First-principles data

Task: estimate the r2SCAN result for Al₄NSb₃ [Cm, monoclinic].
Answer: mean distance from the N site to its 4 nearest neighbours 2.395 Å

Task: estimate the r2SCAN result for Al₃In₂N₂Sb₃ [Cm, monoclinic].
Answer: mean distance from the N site to its 4 nearest neighbours 2.143 Å

Task: estimate the HSE06 result for MgSnN2O8 [C2/m].
Answer: mean distance from the N site to its 4 nearest neighbours 1.369 Å